First-principles data

r²SCAN run on KLa₂PtO₅ (potassium lanthanum platinum oxide) (P4/mbm, #127) finished: magnetic moment = 0.00 μB per atom
r²SCAN run on Tl₃PdF₆ (thallium palladium fluoride) (I4/m, #87) finished: magnetic moment = 0.00 μB per atom